r2SCAN gives YbPrS3 (space group Cmcm, No. 63) a mean Bader charge on praseodymium atoms of 1.98 e, a mean Bader charge on ytterbium atoms of 1.85 e and a mean Bader charge on sulfur atoms of -1.28 e. r2SCAN gives Ga2Sr5As (space group I4/mcm, No. 140) a mean Bader basin volume V_Bader of Sr of 24.3 Å³, a mean Bader basin volume V_Bader of Ga of 42.5 Å³ and a mean Bader basin volume V_Bader of As of 53.0 Å³. r2SCAN predicts that TlZnSO4Cl (space group P2_1/c, No. 14) has a mean Bader charge on thallium atoms of 0.85 e, a mean Bader charge on zinc atoms of 1.36 e, a mean Bader charge on sulfur atoms of 4.08 e, a mean Bader charge on chlorine atoms of -0.65 e and a mean Bader charge on oxygen atoms of -1.41 e. r2SCAN gives Sn3InRh4Ba2 (space group P-4m2, No. 115) a volume per atom of 23 A^3/atom. r2SCAN predicts that In3Sc2Sr (space group P4/mmm, No. 123) has a bandwidth of hyperbolic dispersion of 0.01 eV and a mean imaginary part of the interband dielectric function from 800 to 2500 nm of 36. r2SCAN predicts that Zn5Au5Ba2 (space group Pmmm, No. 47) has a mean Bader basin volume V_Bader of Ba of 25.9 Å³, a mean Bader basin volume V_Bader of Au of 23.7 Å³ and a mean Bader basin volume V_Bader of Zn of 16.5 Å³. r2SCAN gives Ba3(VO)2(PO4)4 (space group P-1) a bulk elastic modulus of 58 GPa. r2SCAN predicts that MgPdAl2 (space group Cmcm) has a ρλ product along the least favorable axis of 19.1 ×10⁻¹⁶ Ω m².